[r²SCAN] tetragonal CaAg4In6 in I-42m, no. 121: real part of the dielectric constant at a wavelength of 633 nm = -19, imaginary part of the relative permittivity at 633 nm = 21
[r²SCAN] monoclinic Sc6P3TeS2 in C2/m, no. 12: average interband contribution to Im(ε) in the 800–2500 nm range = 5.0